hybrid DFT (HSE06) run on monoclinic GaNaSTe (space group Cc, monoclinic), lattice parameters set to AgGaSTe values (remark: without LO-TO splitting) finished: highest zone-center phonon frequency = 365 cm⁻¹
MACE-MPA-0 (machine-learned potential) run on α-titanium (space group P6₃/mmc, hexagonal), [112̄0] axis strained uniaxially by -0.5% (remark: without LO-TO splitting) finished: highest zone-center phonon frequency = 116 cm⁻¹
MACE-MPA-0 (machine-learned potential) run on orthorhombic titanium diselenide (space group Pbca, orthorhombic) (remark: without LO-TO splitting) finished: highest zone-center phonon frequency = 220 cm⁻¹
DFT (PBEsol) run on half-Heusler FeTaSb, ε_biax = +0.8% in the (111) plane (remark: without LO-TO splitting) finished: highest zone-center phonon frequency = 279 cm⁻¹
hybrid DFT (HSE06) run on monoclinic Cd₂AgCuBa₂S₅ (space group Cm, monoclinic), +2.25% equibiaxial strain in (001), other strain components zero (remark: without LO-TO splitting) finished: highest zone-center phonon frequency = 292 cm⁻¹
DFT (PBEsol) run on orthorhombic Al₃InP₂As₂ (space group Amm2, orthorhombic), [100] axis strained uniaxially by +3.6% (remark: without LO-TO splitting) finished: highest zone-center phonon frequency = 393 cm⁻¹
DFT (PBEsol) run on orthorhombic Sc₆Ni₃RhCo₂ (space group Immm, orthorhombic) (remark: without LO-TO splitting) finished: highest zone-center phonon frequency = 293 cm⁻¹
DFT (r2SCAN) run on MgCu2SiS4 (space group Pmn21), -3.6% biaxial strain in the (010) plane, other dimensions held (remark: without LO-TO splitting) finished: highest zone-center phonon frequency = 558 cm⁻¹